crystal  symmetry  case  method  remark  result
clean Mo(110) surface  -  surface Mo atom (bonded to H and 10 Mo; level with the adsorbate-free surface's top heavy atom; one of 2 alike) beside reacted HF (split into F (on Mo) and H (on Mo)), surface coverage 0.89 nm⁻²  r²SCAN on r²SCAN+rVV10 geometries  other products may be lower  Mo Bader charge (ground state) 0.13 e; Bader charge on core-ionised Mo, counting the hole's positive charge -0.32 e
one Mo adatom on free-standing monolayer 1H-MoS2 with two S vacancies, one per face at the closest possible separation, under 4% biaxial tensile strain  -  where the atom settles on the sheet  r²SCAN+rVV10  -  net atomic charge of Mo from Bader analysis 0.20 e; Hirshfeld spin moment of Mo 0.25 μ_B; net spin moment 2 μ_B; smallest Mo···Mo distance 2.44 Å
molybdenum in place of an tungsten atom in amorphous W2N  -  average over sites  r²SCAN  a learned potential made the glass  net atomic charge of Mo from Bader analysis 0.33 e; Bader volume of Mo 15.1 Å3; Mo magnetic moment 0.0 μ_B; shortest interatomic distance from Mo 2.36 Å
W  Im-3m  vacancy-mediated migration of Mo, substituting for W, as a complex with a vacant W site  r²SCAN  -  Q_B(Mo, TS) from Bader charge analysis 0.21 e; transition-state molybdenum magnetic moment 0.0 μ_B; transition-state relaxation volume -4.6 Å3; nearest molybdenum-tungsten distance at the transition state 2.71 Å
(101) surface of α-cristobalite SiO2 with a single-silanol density of 4.9 nm⁻²  -  Mo atom (in Cl2H2MoNO; bonded to O, N and 2 Cl, and to O of the surface) of the adsorbed product of the step O-MoOCl3* + NH3 → O-MoOCl2(NH2)* + HCl (earlier: MoOCl4 binds at O-H and loses Cl as HCl), surface coverage 0.61 nm⁻²  r²SCAN on r²SCAN+rVV10 geometries  the product may have lower forms; less sure, as electrons probably drifted into a level that the hole pulls down  Bader charge on core-ionised Mo, counting the hole's positive charge 2.21 e; number of electrons gained by the adsorbate on core-hole formation from Bader analysis, which overestimates the charge transfer 0.33